DFT results

α-quartz O2Si (P3221), C_Si–As_Si, charge +1, C1 symmetry, local vibrational mode: the 2nd highest of 2
functional: r²SCAN
remark: its lab check passed, but had no case like this
change in harmonic wavenumber when the defect's carbon-12 atom is replaced by carbon-13: -38.2 cm^-1